First-principles data

According to DFT (r2SCAN), MgCu4Ge2 (space group R-3m) has a formation energy from the elements of 0.00 eV atom⁻¹. According to r2SCAN+rVV10, RbBaNbSe4 (space group P21/m) has an effective mass of holes in the b direction of 0.52 m0, a m_h* (19° from a) of 2.6 m0 and a m_h at 19° to the (001) plane normal of 16 m0.